Calculations on a complex of an indium substitutional on gallium and a nitrogen vacancy defect in wurtzite GaN (charge 0, spin 1/2, about Cs symmetry, nucleus: Ga with 4 N at 1.93 to 1.95 Å, 3.14 Å from the atom with the most spin) with hybrid DFT (HSE06) yield an e²qQ/h for ⁶⁹Ga of 3.06 MHz, a η_EFG of 0.82, an integrated spin magnetization in the atom's Voronoi volume of 0.012 electrons, an atomic s spin population ρ_s (PAW sphere) of 0.004 electrons, a PAW-sphere p spin population of the atom of 0.006 electrons and a N_d↑ − N_d↓ in the atom's PAW sphere of 0.002 electrons.
With hybrid DFT (HSE06), we obtain for Li on Ga's site in beta-Ga2O3 (C2/m) (charge 0, spin 1, on the Ga site with 4 O at a mean 1.84 Å, about C1 symmetry, nucleus: Ga with 6 O at 1.92 to 2.08 Å, 4.41 Å from the atom with the most spin) an e²qQ/h for ⁶⁹Ga of -9.70 MHz, a η_EFG of 0.87, an integrated spin magnetization in the atom's Voronoi volume of -0.006 electrons, an atomic s spin population ρ_s (PAW sphere) of -0.003 electrons and a PAW-sphere p spin population of the atom of -0.006 electrons.